First-principles data

* Ir4CuAl5 in P4/mmm, Au substituting for Cu, 1 in 4: DFT-LDA electronic DOS in a window of about ±0.4 eV centered on the Fermi energy 0.250 states/eV per atom
* Zr2CrZn in P4/mmm, iron substituting for chromium (Fe_Cr), 1 in 8: r²SCAN electronic DOS in a window of about ±0.4 eV centered on the Fermi energy 0.799 states/eV per atom, spin polarisation near the Fermi level -24.62 %, total spin moment per cell 14.86 Bohr magnetons, maximum site-projected spin moment 2.968 Bohr magnetons
* Ba3InSe4Cl in I4/mcm, neutral Cl vacancy, 36-atom cell, from the pure elements: GGA-PBEsol ΔE_f 3.97 eV
* tolbachite (CuCl2) in C2/m, free-standing 2D crystal, 1 layer: DFT-LDA electronic DOS in a window of about ±0.2 eV centered on the Fermi energy 1.054 states/eV per atom, maximum site-projected spin moment 0.000 Bohr magnetons